rev-vdW-DF2 gives the band of the rock of CH2 bonded to C and O (the highest in wavenumber of 3 such; one mode per cell) at the reacting site after the step O-HfCl3* + glycol → O-HfCl2(OCH2CH2OH)* + HCl (earlier: HfCl4 binds at O-H and loses Cl as HCl) on α-cristobalite SiO2(101) with 4.9 single silanols per nm² (1.6 nm² cell) (remark: such values missed their lab check in r2SCAN+rVV10; the product may have lower forms) a harmonic wavenumber of 1088 cm-1. HSE06 at r2SCAN's lattice gives O on As's site next to O on As's site in zinc-blende GaAs (F-43m) (charge +2, C2v symmetry, local vibrational mode: the 2nd highest of 6, shared by the defect's O and O) a harmonic wavenumber (64-site cell, one k-point) of 396 cm-1. PBEsol predicts that the band of the Al-Si stretch of Si bonded to Al and three C (mixed with the motion of the slab's own bonds; one mode per cell) at the reacting site after the step SiMe3(NMe2) → SiMe3* + NMe2* on clean Al(111) (cell area 1.1 nm²) (remark: such values missed their lab check in r2SCAN+rVV10; the product may have lower forms) has a harmonic wavenumber of 316 cm-1. rev-vdW-DF2 predicts that the band of the symmetric C-H stretch of CH3 bonded to three Ru (one mode per cell) at the reacting site after the step NMe2* → NMe* + CH3* (earlier: NMe2 is adsorbed alone) on bare Ru(0001) (1.0 nm² cell) (remark: such values missed their lab check in r2SCAN+rVV10; the product may have lower forms) has a harmonic wavenumber of 2696 cm-1. PBEsol predicts that the band of the symmetric Hf-O stretch of O bonded to C and Hf (mixed with the motion of the slab's own bonds; one mode per cell) at the reacting site after the step O-H* + Hf(OMe)4 → O-Hf(OMe)3* + MeOH on hydroxylated α-Al$_2$O$_3$(0001) surface with 15.3 bridging OH groups per nm² (cell area 1.4 nm²) (remark: such values missed their lab check in r2SCAN+rVV10; the product may have lower forms; less sure, as it couples to atoms that were held) has a harmonic wavenumber of 453 cm-1. HSE06 at r2SCAN's lattice predicts that a complex of a carbon-on-phosphorus substitution and a phosphorus-on-indium antisite in zinc blende indium phosphide (charge -1, C3v symmetry, local vibrational mode: the 3rd highest of 6, 2-fold degenerate, in a phonon gap) (remark: its lab check passed, but had no case like this) has a harmonic wavenumber (64-site cell, one k-point) of 257 cm-1. r2SCAN gives a complex of a carbon-on-oxygen substitution and a tungsten-on-hafnium substitution in HZO (HfZrO$_4$) (Pc) (polar orthorhombic phase, Hf and Zr in alternate (001) planes, charge -2, at a 4-fold site of O, C1 symmetry, local vibrational mode: the only one, mainly a stretch of W-C) (remark: its lab check passed, but had no case like this) a harmonic wavenumber of 935 cm-1 and a harmonic wavenumber (¹³C in place of ¹²C at the defect's C) of 903 cm-1. rev-vdW-DF2 gives the band of the bend of OH bonded to Ga and In (the lower in wavenumber of 2 such; one mode per cell) at the reacting site after the step O-SiH2(NHtBu)* + H2O → O-SiH2(OH)* + tBuNH2 (earlier: SiH2(NHtBu)2 binds at O-H and loses NHtBu as tBuNH2) on amorphous InGaZnO4 with 6.9 OH per nm² (1.2 nm² cell) (remark: such values missed their lab check in r2SCAN+rVV10; one small patch, and a learned potential made the glass; the product may have lower forms) a harmonic wavenumber of 460 cm-1. HSE06 at r2SCAN's lattice gives N on O's site in MgO (Fm-3m) (charge +4, Cs symmetry, local vibrational mode: the 2nd highest of 4, an asymmetric O-N-O stretch) (remark: its lab check passed, but had no case like this) a harmonic wavenumber of 976 cm-1. PBEsol at r2SCAN's lattice gives Ti on Hf's site next to interstitial H in HfO2 (Pca21) (charge 0, C1 symmetry, local vibrational mode: the highest of 3, mainly a stretch of O-H) a harmonic wavenumber of 3431 cm-1. rev-vdW-DF2 predicts that the band of the antisymmetric N-C stretch of CH3 bonded to N (mixed with the rock of CH3 bonded to N; one mode per cell) at the reacting site before the step NMe2* → NMe* + CH3* (earlier: NMe2 is adsorbed alone) on clean Mo(110) (cell area 1.1 nm²) (remark: such values missed their lab check in r2SCAN+rVV10) has a harmonic wavenumber of 1078 cm-1. PBEsol at r2SCAN's lattice predicts that Si on La's site next to interstitial O in hexagonal La2O3 (P-3m1) (charge -1, at a 4-fold site of O, C1 but nearly Cs symmetry, local vibrational mode: the highest of 5, mainly a stretch of Si-O) (remark: its lab check passed, but had no case like this; the structure may be metastable in r2SCAN) has a harmonic wavenumber of 870 cm-1. rev-vdW-DF2 gives the band of the scissor of CH2 bonded to C and N (mixed with the antisymmetric deformation of CH3 bonded to C; 2 modes per cell) at the reacting site after the step N-H* + Hf(NEtMe)4 → N-Hf(NEtMe)3* + HNEtMe on Si(100)-(2×1) with coadsorbed NH$_2$ and H (one pair per dimer, all NH$_2$ along one edge of the dimer row) (cell area 1.2 nm²) (remark: the product may have lower forms) a harmonic wavenumber (intensity-weighted mean) of 1419 cm-1. r2SCAN+rVV10 gives the band of the scissor of NH2 bonded to Si (the higher in wavenumber of 2 such; one mode per cell) at the reacting site before the step N-HfCl(NH2)2* + NH3 → N-Hf(NH2)3* + HCl (earlier: HfCl4 binds at N-H and loses Cl as HCl, then NH3 replaces the grafted group's Cl with NH2, releasing HCl (twice)) on NH$_2$/NH-terminated β-Si$_3$N$_4$(0001) (6.0 NH$_2$ nm⁻², 6.0 NH nm⁻²) (cell area 1.5 nm²) (remark: such values missed their lab check in r2SCAN+rVV10) a harmonic wavenumber of 1601 cm-1 and a harmonic wavenumber with D in place of H of 1187 cm-1. HSE06 at r2SCAN's lattice gives a complex of a beryllium-on-silicon substitution and a phosphorus-on-silicon substitution in 4H-silicon carbide (4H polytype, charge 0, C1 symmetry, local vibrational mode: the highest of 3, mostly of atoms other than the defect's P and Be, in a phonon gap) (remark: its lab check passed, but had no case like this) a harmonic wavenumber of 725 cm-1. HSE06 at r2SCAN's lattice gives a complex of an aluminum-on-scandium substitution and a scandium vacancy defect in cubic scandium oxide (charge 0, C1 symmetry, local vibrational mode: the highest of 2 found about its light atoms, mainly a stretch of O-O) (remark: its lab check passed, but had no case like this) a harmonic wavenumber of 1293 cm-1.